Simulation summary

Compound  Case  Theory  Remark  Result
Si(100)-(2×1), with one F on each dimer atom  C atom (bonded to 3 H and Al; one of 2 alike) of intact adsorbed AlMe2Cl, coverage 0.85 per nm²  HSE06 ΔSCF on r2SCAN+rVV10 geometries  not checked against measurements; at best metastable, as a reacted form is lower  shift in C 1s binding energy from that of C bonded to 3 H and Al in gas-phase dimethylaluminum chloride (DMAC) -0.83 eV
fluorinated (-111) face of monoclinic-phase HfO2 carrying 18.3 fluorine atoms per square nanometer  C atom (bonded to 2 H, O and C; C-O 1.46 Å, C-C 1.50 Å) of intact adsorbed Si(OEt)4, at a coverage of 0.76/nm²  HSE06 ΔSCF on r2SCAN+rVV10 geometries  not checked against measurements; the surface is metastable, as it has a lower form; a bond of the surface opens  C 1s BE shift vs. the C bonded to C, O and 2 H in tetraethoxysilane vapour 0.93 eV
pristine ruthenium (0001) substrate  C atom (bonded to H and 2 C) of intact adsorbed Pt(MeCp)Me3, at a coverage of 0.99/nm²  r2SCAN ΔSCF on r2SCAN+rVV10 geometries  not checked against measurements; partly dissociated, with a bond stretched by over 18%; at best metastable, as a reacted form is lower  core-level C 1s binding-energy shift (relative to C bonded to H, 2 C and Pt in gaseous Pt(MeCp)Me3, 1.43, 1.43 and 2.33 Å from its heavy neighbours, after adding the adsorbate-free surface's work function) -1.37 eV; initial-state part of the C 1s shift (relative to C bonded to H, 2 C and Pt in gaseous Pt(MeCp)Me3, 1.43, 1.43 and 2.33 Å from its heavy neighbours, after adding the adsorbate-free surface's work function) 0.77 eV; final-state (screening) part of the C 1s shift (relative to C bonded to H, 2 C and Pt in gaseous Pt(MeCp)Me3, 1.43, 1.43 and 2.33 Å from its heavy neighbours, after adding the adsorbate-free surface's work function) -2.14 eV
pristine molybdenum (110) substrate  C atom (in C14H20HfO; bonded to H, 2 C and Hf, and to Mo of the surface) of reacted Hf(MeCp)2Me(OMe) (rearranged), at a coverage of 0.65/nm²  RPBE ΔSCF on r2SCAN+rVV10 geometries  not checked against measurements; other products may be lower  core-level C 1s binding-energy shift (relative to C bonded to H, 2 C and Hf in gaseous Hf(MeCp)2Me(OMe), a mean over 4 such atoms, after adding the adsorbate-free surface's work function) -0.77 eV
clean AlN(10-10) slab  C atom (in C2H8NSi; bonded to 3 H and N; one of 2 alike) of reacted SiH3(NMe2) (split into C2H8NSi (on Al and N) and H (on Al)), at a coverage of 1.08/nm²  r2SCAN ΔSCF on r2SCAN+rVV10 geometries  not checked against measurements; other products may be lower  core-level C 1s binding-energy shift (relative to C bonded to 3 H and N in gaseous SiH3(NMe2)) -0.28 eV; initial-state part of the C 1s shift (relative to C bonded to 3 H and N in gaseous SiH3(NMe2)) 1.17 eV; final-state (screening) part of the C 1s shift (relative to C bonded to 3 H and N in gaseous SiH3(NMe2)) -1.45 eV